DFT results

the reactant complex of the gas-phase ligand exchange IrH(CO)4 + Zn(C2H5)2 → Ir(C2H5)(CO)4 + ZnH(C2H5), singlet by ωB97X-D3(BJ) -> Zn-H distance (bond that the reaction forms) 3.63 Å, Zn-H Mayer bond order (bond that the reaction forms) 0.00